According to r2SCAN+rVV10, a freestanding HfO$_2$ membrane with (110) faces and 8 cation layers, derived from the polar oIII polymorph (Pca2_1) (polar c axis, -1.5% in-plane biaxial strain, unpassivated) (remark: not checked against measurements; the k-mesh can miss a band edge) has an electron affinity (EA) based on the bulk conduction band edge, averaged over the top and bottom surfaces of 1.18 eV.
According to one-shot HSE06 on r2SCAN+rVV10 orbitals and geometries, a freestanding ZrO$_2$ membrane with (001) faces and 6 cation layers, derived from the polar oIII polymorph (Pca2_1) (polar axis c, in-plane lattice relaxed, with areas as cut, with 1 × (OH⁻ added on the positive face and H⁺ added on the negative face) per 27 Å² cell) (remark: not checked against measurements; sensitive to the arrangement of H; the k-mesh can miss a band edge) has an electron affinity E$_{vac}$ − E$_C$ (bulk E$_C$, surface with positive bound polarization charge) of 1.85 eV and a χ (bulk CBM, P⁻ surface) of 1.84 eV.
According to one-shot HSE06 on r2SCAN+rVV10 orbitals and geometries, a freestanding (011)-oriented monoclinic Hf$_{0.5}$Zr$_{0.5}$O$_2$ (P21/c) thin film with a thickness of 8 cation layers (layered Hf/Zr ordering, 5 adsorbed H$_2$O per face, 38 Å² surface cell) (remark: not checked against measurements; some molecules are loosely bound and turn easily; sensitive to the arrangement of H; the k-mesh can miss a band edge) has an electron affinity (EA) based on the bulk conduction band edge, averaged over the top and bottom surfaces of 1.10 eV.
According to HSE06 on r2SCAN+rVV10 geometries, a free-standing (100) film of 4 cation layers cut from body-centred tetragonal (P42/mnm) GaN (indexed on a 5.5 × 5.5 × 3.2 Å cell, bare) (remark: not checked against measurements; the k-mesh can miss a band edge) has an electron affinity (EA) based on the bulk conduction band edge, averaged over the top and bottom surfaces of 3.14 eV.
At the one-shot HSE06 on r2SCAN+rVV10 orbitals and geometries level, a free-standing (100) film of 6 cation layers cut from rutile (P42/mnm) TiO2 (2×2 cell, with 1 H2O taken up on each face per 54 Å² cell) (remark: not checked against measurements; sensitive to the arrangement of H; one-shot gaps come out too wide in this compound; the k-mesh can miss a band edge) shows an electron affinity (EA) based on the bulk conduction band edge, averaged over the top and bottom surfaces of 4.26 eV.